First-principles data

Calculations on a Cl atom (bonded to In, and to Al of the surface) of intact adsorbed InCl3 on amorphous Al2O3 bearing 7.2 OH groups per square nanometer (coverage 0.90 per nm²) with r2SCAN ΔSCF on r2SCAN+rVV10 geometries (remark: not checked against measurements; one small patch, and a learned potential made the glass; the surface is metastable, as it has a lower form; a bond of the surface opens) yield a core-level Cl 2p3/2 binding-energy shift (relative to Cl bonded to In in gaseous InCl3) of -2.34 eV, an initial-state part of the Cl 2p3/2 shift (relative to Cl bonded to In in gaseous InCl3) of -1.51 eV and a final-state (screening) part of the Cl 2p3/2 shift (relative to Cl bonded to In in gaseous InCl3) of -0.83 eV.
With r2SCAN+rVV10, we obtain for a surface Ru atom (bonded to 9 Ru, and to C of the adsorbate; 1.2 Å below the adsorbate-free surface's top heavy atom) beside reacted HfCp2Me2 (split into C11H13Hf (on O) and CH3 (on Ru)) on Ru(0001) surface with a 1/4 ML p(2×2) oxygen adlayer in hcp hollow sites (coverage 0.99 per nm²) (remark: other products may be lower) a shortest bond length Ru-Ru of 2.58 Å, a longest bond length Ru-Ru of 2.71 Å and a bond length Ru-C (to the adsorbate) of 2.14 Å.
With HISS, we obtain for a nearest-neighbor v_Si–Cl_i pair in elemental silicon-I (net spin 0 μB at charge +1 and 1 μB at charge 0) (remark: may be a broken-symmetry spin state; such values missed their lab check) an emission width at 0 K (hole capture at charge 0) of 0.10 eV.
Calculations on Ba2Cu3P4 (space group Ibam) (r2SCAN structure, axes c < a < b) with DFT (r2SCAN) yield a mean Fermi velocity of 5.02 ×10⁵ m/s.
With transition-state theory on HSE06-D3(BJ)//r2SCAN+rVV10, we obtain for the reaction [C4H7O2]* + MoCl5 → Cl* + [C4H7O2]MoCl4 at a full inhibitor layer of butanoic acid (bound by nPrCOOH + NH2* → C4H7O2* + NH3; 4.3 per nm²) on amorphous Si3N4 with 4.3×10¹⁴ cm⁻² NH2 and 4.3×10¹⁴ cm⁻² NH (1.16 nm² cell, gas at 10 Pa) (remark: not checked against measurements; a structure isn't fully relaxed; from a constrained structure, not a true saddle; its edge-sharing tetrahedra may be unusually reactive; its electronic state is in doubt; one patch of a glass that a learned potential made; other bonds change too; the final products' energy is unknown; the slab has a lower form; with estimated vibrations) a log10 of the net rate per site in s⁻¹, ignoring competing reactions (250 °C) of -38.3, a log10 of the net rate per site in s⁻¹, ignoring competing reactions (400 °C) of -30.2 and a log10 of the net rate per site in s⁻¹, ignoring competing reactions (550 °C) of -25.1.
With HSE06 (partly with r2SCAN force constants) + T-matrix and Boltzmann transport, we obtain for the H_As defect in zinc-blende gallium(III) arsenide (space group F-43m, #216) (charge +2, H relaxed off the site, no free-carrier scattering, 1e20 defects/cm³) (remark: the same calculation in r2SCAN missed its lab check on dopants that give free carriers; the defect's scattering is probably a little low; rough, as an atom is too loosely held to be harmonic) a lattice thermal conductivity at 300 K (with only the defect's force-constant change) of 14.9 W/(m K).
With RPBE, we obtain for a pseudomorphic Pd film on Al(110) (remark: the same calculation in r2SCAN+rVV10 missed its lab check on wetting) a binding energy per atom of the first monolayer against free atoms (positive if bound) of 4.52 eV and an energy per atom to bury the first monolayer under the substrate's top layer of 0.06 eV.
With HSE06 on r2SCAN geometries, we obtain for an In atom (neighbours O at 2.01, 2.04, 2.11 and 2.12 Å; nearest metal Ga at 3.05 Å; 2.68 Å from the defect) at an O vacancy (charge +1; the missing O was bonded to 1 In, 2 Ga and 1 Zn; nearest metals Ga at 1.8 Å, Ga at 1.9 Å, In at 2.7 Å, Zn at 2.9 Å and Zn at 3.7 Å) in a-InGaZnO4 at a low density of 5.24 g/cm³ (remark: not checked against measurements; a learned potential made the glass; this method's Ga and In couplings were 30 to 70% too small in two measured radicals; the isotropic part lacks core polarization; this form is never the stable one in HSE06) an isotropic ¹¹⁵In hyperfine coupling of -64.8 MHz, a principal ¹¹⁵In hyperfine value (smallest in size) of -60.6 MHz, a principal ¹¹⁵In hyperfine value (middle in size) of -66.0 MHz and a principal ¹¹⁵In hyperfine value (largest in size) of -67.8 MHz.
With rev-vdW-DF2, we obtain for a single Mg dopant replacing a host atom 2.2 Å under the Ti(0001) surface (remark: magnetic, but relaxed without spin) a height of Mg above the clean surface's top atoms of -2.28 Å, a displacement of Mg from the lattice site of 0.12 Å, a distance from Mg to the nearest Ti of 2.82 Å, a Bader charge of Mg of 1.33 e and a largest displacement of a host atom of 0.10 Å.
Calculations on the reaction Si-N + HBr → Si-Br + H-N of one molecule with one Si-N bond in a-SiCN:H (39 at.% H, Si36N22C28H54) (at one 1.76 Å bond picked as typical, with the attacked Si bonded to 1 H, 1 N and 2 C, and the leaving N to 3 Si at angles of 106° and 117° to the bond) with r2SCAN+rVV10 (remark: the glass is a bond-switching model; the highest of 2 saddles; rough, as the saddle's unstable mode wasn't resolved) yield a zero-point correction to the transition-state energy (relative to the free gas and the empty glass) of 0.04 eV.
With r2SCAN+rVV10, we obtain for rutile TiO2 with 1 Al for Ti and 1 interstitial H in 8 formula units (lowest arrangement found, (101) film clamped to the lattice of SnO2, space group P1) (remark: not checked against measurements; for one orientation of the dopants) a share of O in the valence band edge of 0.96, a share of Ti in the conduction band edge of 0.93 and a share of O in the conduction band edge of 0.06.
Calculations on the reaction Hf-O + H2 → Hf-H + H-O of one molecule with one Hf-O bond in amorphous HfO2 (at one 1.92 Å bond picked for a low transition state, with the attacked Hf bonded to 7 O, and the leaving O to 2 Hf at an angle of 113° to the bond) with r2SCAN on r2SCAN+rVV10 geometries (remark: not checked against measurements; a learned potential made the glass; the search is unsure in glasses with a metal) yield an energy of the molecule beside the bond before it reacts (relative to the free gas and the empty glass) of 0.09 eV.
With TASK, we obtain for FeB-type titanium monosilicide (remark: not checked against measurements) a ballistic conductance per area (across the (111) plane) of 0.239 ×10¹⁵ S/m² and a ballistic conductance per area (mean over all planes) of 0.236 ×10¹⁵ S/m².
With r2SCAN+rVV10, we obtain for a slab model of the monoclinic Hf0.5Zr0.5O2 (110) surface (P21/c, free-standing, 8 cation layers) (Hf and Zr in alternate planes, with 5 H2O taken up on each face per 38 Å² cell) (remark: not checked against measurements; some molecules are loosely bound and turn easily; sensitive to the arrangement of H) an effective coordination number in cation layer 1 (counted from the face with the higher vacuum level) of 6.7, an effective coordination number in cation layer 2 (counted from the face with the higher vacuum level) of 6.8, an effective coordination number in cation layer 3 (counted from the face with the higher vacuum level) of 6.7, an effective coordination number in cation layer 4 (counted from the face with the higher vacuum level) of 6.7, an effective coordination number in cation layer 5 (counted from the face with the higher vacuum level) of 6.8 and an effective coordination number in cation layer 6 (counted from the face with the higher vacuum level) of 6.7.
Calculations on *CH3OH → *CH3O + *H on theta-CuAl2(001) (Al-terminated) with r2SCAN+rVV10//rev-vdW-DF2 (remark: the same calculation in rev-vdW-DF2 missed its lab check) yield an activation barrier from the adsorbed reactant of 0.34 eV and an energy of the transition state relative to the gas-phase reactant of -0.56 eV.
Calculations on benzotriazole adsorbed on amorphous SiO2 with 4.1 F per nm² (coverage 0.69 per nm², intact) with HSE06-D3//r2SCAN+rVV10 (remark: not checked against measurements; one small patch, and a learned potential made the glass; the surface is metastable, as it has a lower form) yield an adsorption energy (negative if bound) of -0.89 eV.
Calculations on the reaction dmap* + N2H4* → Hdmap* + NH2NH* on Ni(111) (Hdmap: 1-dimethylamino-2-propanol, dmap: 1-dimethylamino-2-propoxide) with harmonic transition-state theory on rev-vdW-DF2 (remark: this method missed its lab check on barriers; the saddle is only one stage's, and another may be higher; DFT didn't follow the whole path) yield a log10 of the forward rate constant in s⁻¹ (200 °C, per site at unit coverages) of 6.2, a log10 of the forward rate constant in s⁻¹ (300 °C, per site at unit coverages) of 7.4, a log10 of the forward rate constant in s⁻¹ (400 °C, per site at unit coverages) of 8.2 and a log10 of the backward rate constant in s⁻¹ (300 °C, per site at unit coverages) of 9.2.
Calculations on HCl on AlN(0001) with 75% of top Al sites capped by OH and 25% by H2O (coverage 1.00 per nm², intact) with RPBE-D3//r2SCAN+rVV10 (remark: not checked against measurements; the slab has an unscreened polarization field; the surface is metastable, as it has a lower form; at best metastable, as a reacted form is lower in r2SCAN+rVV10) yield an adsorption energy (negative if bound) of -0.19 eV.
Calculations on gaseous CHF3 (name: trifluoromethane) with ωB97M-V//ωB97X-D3(BJ) (remark: the ion is at best metastable) yield a C 2p share of the extra electron's orbital in the fragmented anion of 61 %, a F 2p share of the extra electron's orbital in the fragmented anion of 30 %, a share of the extra electron's orbital in the fragmented anion that lies outside the free atoms' occupied shells of 5 % and a root-mean-square radius of the extra electron's orbital in the fragmented anion of 1.4 Å.
Calculations on single Li atom on freestanding pristine monolayer 1T-SnS2 (at the transition state for passing through) with r2SCAN+rVV10 (remark: the spin state depends on the k-mesh) yield a Hirshfeld moment of Li of 0.01 μB and a net spin moment of 1 μB.
Calculations on Pca2₁ ZrO2 with 6.25% Ba on cation sites, compensated by vacancies on 3.12% of O sites ((111) film at 0% biaxial strain, one quasi-random Zr30Ba2O62 cell) with DFT (r2SCAN) (remark: not checked against measurements) yield a mean static permittivity (at fixed strain) of 27.1, a static permittivity normal to the film (at fixed strain) of 28.2, a mean optical permittivity of 4.95, a static permittivity along the long axis a (at fixed strain) of 23.8, a static permittivity along b (at fixed strain) of 26.9 and a static permittivity along the polar axis c (at fixed strain) of 30.5.
With DFT (r2SCAN), we obtain for an added oxygen atom in amorphous Ta50Si20N30 (in one cell, at the highest saddle of the easiest endless path, with nearby atoms Ta 1.96, Ta 1.96, Ta 1.97 Å away, without zero-point energy) (remark: not checked against measurements; for H in metallic glasses such barriers are mostly above the measured ones; a learned potential made the glass) an activation energy of permeation (per atom, from triplet O2 gas) of -1.14 eV.
Calculations on an In atom (bonded to 4 O and 1 H; to 5 O without the defect; 1.83 Å from the defect) at interstitial H (charge -1; as H on metal; nearest metals Ga at 1.8 Å, In at 1.8 Å, Zn at 2.9 Å, In at 3.0 Å and In at 3.3 Å) in amorphous In-Ga-Zn oxide (In:Ga:Zn = 3:1:2) with LAK on r2SCAN geometries (remark: such values missed their lab check, which had only other elements; a learned potential made the glass; usually not the lowest form at this charge) yield a quadrupole coupling C_Q of ¹¹⁵In of -265 MHz.
Calculations on gaseous MoO(Me-amd)⁺ (singlet, cation of: (N,N'-dimethylacetamidinato)oxomolybdenum) with ωB97X-D3(BJ) yield a zero-point energy of 3.703 eV.
Calculations on the dissociation of adsorbed ZnF2 into adsorbed ZnF and F on W(110) with optB88-vdW//rev-vdW-DF2 (remark: the same calculation in rev-vdW-DF2 missed its lab check; no saddle, as the path falls straight to the products) yield an energy of the proposed path's top relative to the gas-phase reactant of -2.73 eV.
Calculations on the gas-phase dissociative ionization e⁻ + SbF2Br → SbFBr⁺ + F + 2 e⁻ with PBE0-D3(BJ)//ωB97X-D3(BJ) (remark: not checked against measurements) yield a thermochemical threshold energy at 0 K of 12.95 eV.
With ωB97X-D3(BJ), we obtain for gaseous GeH3(NEt2) (name: (diethylamino)germane) a shortest Ge-H distance (center to ligand) of 1.537 Å, a longest Ge-H distance (center to ligand) of 1.548 Å, a Ge-N distance of 1.841 Å, a smallest H-Ge-H angle of 108 degrees, a largest H-Ge-H angle of 110 degrees and a smallest H-Ge-N angle of 106 degrees.
With CCSD(T)//ωB97X-D3(BJ), we obtain for gaseous MoMe(CO)3 (name: tricarbonyl(methyl)molybdenum) (remark: not checked against measurements) a vertical ionization energy of 7.81 eV, an adiabatic ionization energy of 7.21 eV, a vertical electron affinity of 2.60 eV, an adiabatic electron affinity of 3.02 eV and an anion vertical detachment energy of 3.31 eV.
With rev-vdW-DF2//r2SCAN+rVV10, we obtain for the etch step *Al + *Cl → AlCl(g) (the Al is an adatom, and takes Cl from the terrace) on Al(111) with 0.9×10¹⁴ cm⁻² Cl adsorbed on the terrace (1.10 nm² cell) (remark: not checked against measurements) a reaction energy (to the separated products) of 1.04 eV, a reaction energy (to the adsorbed products, before desorption) of -0.04 eV, a desorption energy of the gaseous product of 1.07 eV, a reaction energy (to the adsorbed product in its lowest form found) of -0.34 eV and a desorption energy of the gaseous product (from its lowest adsorbed form found) of 1.38 eV.
With r2SCAN molecular dynamics, we obtain for one impact of a neutral 25 eV Ar atom on bare (111) face of Cu (incident along the normal, aimed at a point 0.1 Å from the middle of the widest gap between the top atoms, on a line that passes 1.36 Å from Cu at the top and 1.47 Å from Cu at the top, slab at 0 K, depths below the host's highest atom, negative above it) (remark: one trajectory, not a mean) a distance from the projectile to its nearest atom (at 1.2 fs) of 3.96 Å, a distance from the projectile to its nearest atom (at 7.1 fs) of 3.36 Å, a distance from the projectile to its nearest atom (at 13 fs) of 2.78 Å, a distance from the projectile to its nearest atom (at 19.1 fs) of 2.24 Å, a distance from the projectile to its nearest atom (at 25.5 fs) of 1.80 Å and a distance from the projectile to its nearest atom (at 30.1 fs) of 1.64 Å.
With harmonic transition-state theory on r2SCAN+rVV10//rev-vdW-DF2, we obtain for SiFN(CH3)2* → SiN(CH3)2* + F* on the Si-terminated tetragonal MoSi2(112) surface (remark: the same calculation in rev-vdW-DF2 missed its lab check on barriers) a log10 of the backward rate constant in s⁻¹ (300 °C, per site at unit coverages) of 4.5.
Calculations on gas-phase PO⁺ production via e⁻ + PO(OH) → PO⁺ + OH + 2e⁻ with B2GP-PLYP-D3(BJ)//ωB97X-D3(BJ) (remark: not checked against measurements) yield a thermochemical threshold energy at 0 K of 13.04 eV.